First-principles data

crystal, system, functional, remark, result
pristine (111) facet of bixbyite-phase Y2O3, "etch step *YBr + HBr(g) → *YBr-Br + H (on 1 O) (HBr splitting its H-Br bond; once the site has reacted with 1 HBr), 1.94 nm² surface cell", r2SCAN+rVV10, charges from the smooth valence density, q_Bader summed over the atoms from the gas (adsorbed product state) -0.10 e
fluorinated TiO2(101) (anatase) bearing 5.2 terminal F/nm² and 5.2 bridging F/nm², "etch step *TiF + HCl(g) → *TiF-Cl + H (on 1 O), where Cl is shared with Ti (HCl splitting its H-Cl bond), at a site with one Ti that starts bonded to O at 1.86, O at 1.93, O at 1.93, O at 1.96, O at 2.00 and F at 1.98 Å, 1.16 nm² cell", r2SCAN+rVV10, charges from the smooth valence density, total Bader charge of the gas-derived atoms at the transition state -0.01 e; q_Bader summed over the atoms from the gas (adsorbed product state) 0.17 e
clean wurtzite ZnO(10-10) surface, "etch step NF3(g) → F (on 1 Zn) + F (on 2 Zn) + NF (on 1 O), with the surface's Zn-O formed, and Zn-O parted (NF3 breaking its N-F bond), 1.34 nm² surface cell", r2SCAN+rVV10, charges from the smooth valence density, total Bader charge of the gas-derived atoms at the transition state -0.16 e; q_Bader summed over the atoms from the gas (adsorbed product state) -0.86 e
β-Si3N4(0001) at surface densities of 6.0 F nm⁻² and 6.0 NH nm⁻², "etch step (*N)2SiF2 + FNO(g) → (*N)SiF3 + *N(NO) (FNO breaking the Si-N back bond; once the site has reacted with 1 HF; the site also has a dative bond to *NH2), 1.50 nm² surface cell", r2SCAN+rVV10, charges from the smooth valence density, q_Bader summed over the atoms from the gas (adsorbed product state) -0.85 e